## Mo2 Ta1 W3 in P4/mmm, no. 123
GGA-PBEsol results
cell volume per atom: 16 Å³ per atom

## Ga1 In1 Te3 in Cmc2₁, no. 36, +3% uniaxial strain along [100]
rVV10 results
remark: without LO-TO splitting
ω_max(Γ): 209 cm^-1